Simulation summary

defect chalcopyrite CdAl2Te4 (No. 82), Te-on-Al antisite defect (TeAl), Wyckoff position 2b at (0, 0, 0.5), most favourable chemical potential limit for the defect / r2SCAN+rVV10 with HSE06 band edges / formation energy with Fermi level in mid gap: 1.51 eV
BaSm2PtO5 (No. 127), Ba vacancy (VBa) / r2SCAN with HSE06 band edges (remark: further charges may be stable) / unpaired electrons (charge -1): 1 / unpaired electrons (charge -2): 0.00
BaTi4(PO4)6 (R-3), (10-11) surface, ending in O over O, PO2 and Ti, from the bulk band edges / r2SCAN / ionization energy: 10.26 eV
hexagonal lanthanum oxide (No. 164), F dopant on an O site neighboring a Sr dopant on a La site (FO–SrLa) / PBE0 / transition level above valence band (+1/0): 0.75 eV